Ti3SeS2 (P-6m2) / DFT-PBE / density of states within about 0.4 eV of the Fermi level: 0.374 states/eV per atom
Zn₄SiGe₃N₈ (#1) / DFT-PBEsol / mean electron effective mass: 0.22 electron masses